When an O vacancy near the interface of amorphous HfO2 on amorphous In3GaZn2O8 (1.2 Å into the amorphous In3GaZn2O8 from interface 1) is calculated with HISS (remark: one site in one model; the glass itself may hold the carrier; the defect moves or rebonds away from this site; a lower structure may be missing; the same calculation in HSE06 missed its lab check), the trap energy E$_T$ − E$_V$ for the +2/0 transition, with respect to the a-In$_3$GaZn$_2$O$_8$ valence band is 2.86 eV.

When substitutional magnesium (Mg_In) near the interface in an amorphous Al$_2$O$_3$-on-In$_3$GaZn$_2$O$_8$ stack, both layers amorphous (2.4 Å into the amorphous In3GaZn2O8 from interface 1) is calculated with r2SCAN (remark: one site in one model; a metastable level in HSE06; the glass itself may hold the carrier; the same calculation in HSE06 missed its lab check), the trap energy E$_T$ − E$_V$ for the 0/-1 transition, with respect to the a-In$_3$GaZn$_2$O$_8$ valence band is 0.30 eV.